First-principles data

We ran RS-DDH on V substituting for Cd in wurtzite CdTe (space group P63mc) (1 in 18) and found that its total spin moment per cell is 3 μ_B and its largest atomic spin magnetic moment is 2.590 μ_B.
We ran r²SCAN on substitutional Ca on the Sc site in LiSc2RuO6 (space group P2_1/c) (1-in-8 replacement) (remark: not the ground state) and found that its total spin moment per cell is 11 μ_B and its largest atomic spin magnetic moment is 1.644 μ_B.
When Bi substituting for Pb in MgPbSn2Te4 (space group P2/m) (1 in 4) is calculated with GGA-PBEsol (remark: doubtful), the total spin moment per cell is 0.106 μ_B and the largest atomic spin magnetic moment is 0.029 μ_B.
When a neutral vacancy on the Hf sublattice in SrHfO3 (space group R-3c) (30-atom supercell) is calculated with r²SCAN, the total spin moment per cell is 4 μ_B.
We ran r2SCAN+rVV10 on As substituting for O (site 3 of 3) in InMoO4F (space group C2/m) (1 in 16) and found that its total spin moment per cell is 1 μ_B and its largest atomic spin magnetic moment is 0.409 μ_B.
When substitutional Te on the Sc site in scheelite-type ScVO4 (space group I4_1/a) (1-in-10 replacement) is calculated with rev-vdW-DF2+U, the total spin moment per cell is 1 μ_B and the largest atomic spin magnetic moment is 0.245 μ_B.
We ran WC on substitutional Pt on the W site in hexagonal WO3 (space group P6/mmm) (16.7% Pt-doped) and found that its total spin moment per cell is 1.995 μ_B and its largest atomic spin magnetic moment is 0.544 μ_B.
When Co substituting for Hg in zinc-blende HgSe (space group F-43m) (12.5% Co) is calculated with GGA-PBEsol (remark: doubtful: the moment doesn't fit the electron count, so bands are partly filled on this k-mesh), the total spin moment per cell is 2.6 μ_B and the largest atomic spin magnetic moment is 2.036 μ_B.